Task: estimate the DFT-r2SCAN result for Ni2FeGe (Fm-3m).
Answer: total magnetic moment per atom 0.00 μ_B/atom

Q: What does DFT-HSE06 give for K₃AsO₄ (I4̄2m)?
A: The total magnetic moment per atom is 0.00 μ_B/atom.

Task: estimate the r2SCAN+rVV10 result for Cs2CaCl4 (I4/mmm).
Answer: total magnetic moment per atom 0.00 μ_B/atom

Q: What does r2SCAN+U give for NaTiV₂O₆ (C2/m)?
A: The total magnetic moment per atom is 0.30 μ_B/atom.

Task: estimate the DFT-r2SCAN result for Ba4Pb3BiO12 (P2/m).
Answer: total magnetic moment per atom 0.00 μ_B/atom

Q: What does r2SCAN+rVV10 give for BeB₂O₄ (C2/c)?
A: The total magnetic moment per atom is 0.00 μ_B/atom.

Q: What does DFT-r2SCAN give for UFeSi₂ (Pnma)?
A: The total magnetic moment per atom is 0.00 μ_B/atom.

Task: estimate the DFT-r2SCAN result for Ni5Sb (P-62m) (remark: the magnetic order is undecided).
Answer: total magnetic moment per atom 0.00 μ_B/atom

Q: What does DFT-PBEsol give for RbAlMo2O8 (C2/m)?
A: The total magnetic moment per atom is 0.00 μ_B/atom.

Q: What does PBE0 give for BaPb₂F₆ (Immm)?
A: The total magnetic moment per atom is 0.00 μ_B/atom.

Q: What does r2SCAN+U give for BaNi₄O₈ (R3̄m)?
A: The total magnetic moment per atom is 0.00 μ_B/atom.

Task: estimate the DFT-r2SCAN result for Tl3Ti2F11 (I4/mmm).
Answer: total magnetic moment per atom 0.00 μ_B/atom